Simulation summary

## Sc2PdAg (space group P4/mmm), (110) surface, 11.7 Å film
r2SCAN results
average nearest-neighbour interatomic distance: 2.788 angstrom
film thickness measured between the outermost atomic centers: 9.485 angstrom
shortest nearest-neighbor distance: 2.665 angstrom

## monoclinic As<sub>2</sub>In<sub>2</sub>ORb<sub>2</sub> (space group C2/m), (010) face, 10.7 Å slab
HSE06 results
average nearest-neighbour interatomic distance: 2.481 angstrom
film thickness measured between the outermost atomic centers: 9.014 angstrom
shortest nearest-neighbor distance: 2.019 angstrom

## orthorhombic Mo<sub>8</sub>NbW<sub>3</sub> (space group Cmmm), (010) face, 4.7 Å slab
r2SCAN results
average nearest-neighbour interatomic distance: 2.579 angstrom
film thickness measured between the outermost atomic centers: 3.026 angstrom
shortest nearest-neighbor distance: 2.482 angstrom

## rhombohedral N<sub>4</sub>Sc<sub>3</sub>Zr<sub>2</sub> (space group R-3m), (10-11) face, 8.3 Å slab
r2SCAN results
average nearest-neighbour interatomic distance: 2.124 angstrom
film thickness measured between the outermost atomic centers: 7.513 angstrom
shortest nearest-neighbor distance: 1.963 angstrom

## monoclinic HgPbSe<sub>5</sub>Sn<sub>3</sub> (space group Cm)
r2SCAN results
remark: doubtful: the cells may differ in a second way, such as a distortion that only some of them made, so their differences needn't come from the stated change
average nearest-neighbour interatomic distance: 2.847 angstrom
lattice parameter a: 14.20 angstrom
lattice angle β of the conventional cell: 117.5 °
average distance from Sn to its 6 nearest neighbors: 3.016 angstrom

## hexagonal O<sub>3</sub>Y<sub>2</sub> (space group P-3m1), (10-11) face, 22.1 Å slab
HSE06 results
average nearest-neighbour interatomic distance: 2.206 angstrom
film thickness measured between the outermost atomic centers: 21.07 angstrom
shortest nearest-neighbor distance: 2.023 angstrom

## Sc2HfIr2 (space group P-3m1), (11-20) surface, 6.7 Å film
r2SCAN results
average nearest-neighbour interatomic distance: 2.663 angstrom
film thickness measured between the outermost atomic centers: 4.562 angstrom
shortest nearest-neighbor distance: 2.623 angstrom

## tetragonal Ir<sub>3</sub>Ni (space group P4/mmm), (110) face, 3.8 Å slab
r2SCAN results
average nearest-neighbour interatomic distance: 2.489 angstrom
film thickness measured between the outermost atomic centers: 1.797 angstrom
shortest nearest-neighbor distance: 2.464 angstrom